Simulation summary

[r2SCAN+rVV10] CO adsorbed on bare Pd(111), coverage 0.95 per nm², intact: net Bader charge on the adsorbate = -0.23 e, work function change on adsorption = 0.28 eV
[transition-state theory on RPBE//r2SCAN+rVV10] (100)-oriented β-ZrF4 surface, ligand transfer F* + CCl4 → Cl* + CFCl3, which hands Cl to a top Zr atom (originally bonded to 6 F), 1.54 nm² surface cell (remark: r2SCAN+rVV10 missed its lab check on barriers): log10 of the rate of crossing the barrier in s⁻¹ (from the gas at 1 Torr, per free site, 150 °C) = -15.5, log10 of the rate of crossing the barrier in s⁻¹ (from the gas at 1 Torr, per free site, 250 °C) = -12.2, log10 of the rate of crossing the barrier in s⁻¹ (from the gas at 1 Torr, per free site, 350 °C) = -10.0
[rev-vdW-DF2] Ge(100)-(2×1) surface made up of H–Ge–Ge–OH dimers with all OH groups on one side of the row, band of the torsion of OH bonded to Ge (one mode per cell) at the reacting site after the step O-H* + HfCl4 → O-HfCl3* + HCl, cell area 1.3 nm² (remark: the product may have lower forms): harmonic wavenumber = 444 cm-1
[r2SCAN on HSE06 geometries] theta-Al2O3 (C2/m), aluminum–oxygen divacancy (V_Al–V_O), charge -2, spin 1/2, on the Al site with 4 O at a mean 1.77 Å and the O site with 3 Al at a mean 1.83 Å, about Cs symmetry, nucleus: O with 4 Al at 1.81 to 2.02 Å, 1.99 Å from the atom with the most spin: quadrupole coupling eQVzz/h of ¹⁷O = -1.35 MHz, net spin on the atom (in its Voronoi cell) = 0.067 electrons
[ωB97M-V//ωB97X-D3(BJ)] gaseous FeI(CO)4, name: tetracarbonyliodoiron (remark: not checked against measurements; the double hybrid and the other functionals disagree): adiabatic electron affinity = 2.40 eV
[r2SCAN+rVV10] unsupported 12-cation-layer (011) slab cleaved from ferroelectric o-HfO2 (Pca21), polarization along c, 1 F⁻ adsorbed on the positive surface and 1 O replaced by F on the negative surface per 37 Å² cell (remark: not checked against measurements): surface energy (mean of both faces, relative to the crystal and free HF and H2O at 0 K) = 1.3 J/m2, energy relative to the bulk monoclinic (P21/c) phase and free HF and H2O at 0 K = 289.9 meV per cation, energy of the crystal that it was cut from relative to the bulk monoclinic (P21/c) phase = 44.8 meV per cation, energy change from the bare film (per pair of charges put on the faces, taking up HF and giving off H2O, negative if favorable) = -5.253 eV, vacuum level at the polarization's positive face minus that at its negative face = 2.26 eV, change in ionisation energy from the bare film (from the bulk band edge, mean of both faces) = 0.98 eV
[RPBE ΔSCF on r2SCAN+rVV10 geometries] clean C54-TiSi2(001), surface Ti atom (bonded to H and 8 Si; level with the adsorbate-free surface's top heavy atom) beside intact adsorbed trisilylamine, coverage 0.64 × 10¹⁴ cm⁻² (remark: its lab check passed, but had no case like this; the thin slab distorts; the surface is metastable, as it has a lower form; its calibration, in a metal, may not carry over; at best metastable, as a reacted form is lower; a bond of the surface opens): core-level Ti 2p3/2 binding energy (from the Fermi level, calibrated to one measured line) = 453.69 eV
[ωB97M-V/C-PCM//B3LYP-D4] reaction in which HF2⁻ cleaves the Ge–N bond of Ge(OH)3-NHGe(OH)3, a model fragment of an oxidised germanium nitride surface, in an aqueous medium, associative attack at 1 molar etchant, with 3 more water molecules included explicitly (remark: this method missed its lab check): Gibbs energy barrier at 25 °C (largest rise from the reactants or any minimum reached first) = 34.2 kJ/mol, log10 of the Eyring rate per bond in s⁻¹ (25 °C, 1 mol/L of etchant) = 6.8
[rev-vdW-DF2] chain-C6 adsorbed on Al-terminated θ-CuAl2(001), chain-C6: a chain of bare carbon atoms (remark: this method missed its lab check): formation energy (against CH4(g) and H2(g)) = 10.64 eV
[r2SCAN+rVV10] wurtzite AlN alloyed with Zn and Si at 16.7% and 16.7% of the cation sites, respectively, film orientation (0001), +1% biaxial strain, Al32Zn8Si8N48 simulation cell, one quasi-random structure (remark: this method missed its lab check): electromechanical coupling kt² = 5.6 %
[RPBE] aluminum nitride AlN (P63mc), ordered alloy formed by replacing 1 out of every 4 Al atoms with Ga, wurtzite phase, neutral Al3GaN4 cell with P3m1 symmetry, Ga ordered in complete (0001) layers: mean lattice constant a (of the host's cell) = 3.169 Å, mean lattice constant c (of the host's cell) = 5.112 Å
[RPBE//rev-vdW-DF2] reaction Mo(C6H6)2* → Mo(cyclo[CCHCHCHCHCH])(C6H6)* + H* on Mo(110) precovered with 9.1 NH per nm², surface cell area 1.75 nm² (remark: the barrier may be too high, as the path starts above the reactants' lowest state; the layer rearranges into a higher form than its reference, and a lower one may exist; any barrier to entering the layer is left out): energy of the transition state relative to the gas-phase reactant = 1.75 eV